adsorbed H2O → adsorbed OH + adsorbed H on Ru(10-15) bearing 2.4 Me-amd ligands per nm², 1.69 nm² cell, Me-amd: N,N'-dimethylacetamidinate by harmonic transition-state theory on rev-vdW-DF2 (remark: this method missed its lab check on clean surfaces' barriers; any barrier to entering the layer is left out) => log₁₀ of the reaction probability per gas-surface collision at 300 °C, without blocking by the layer -1.9
the reaction HCOOH* → CHOH* + O* on Mo(321) precovered with 1.2 PhEt per nm², 1.67 nm² cell, PhEt: ethylbenzene by harmonic transition-state theory on optB88-vdW//rev-vdW-DF2 (remark: the same calculation in rev-vdW-DF2 missed its lab check on clean surfaces' barriers; any barrier to entering the layer is left out) => log₁₀ of the reaction probability per gas-surface collision at 300 °C, without blocking by the layer 0.0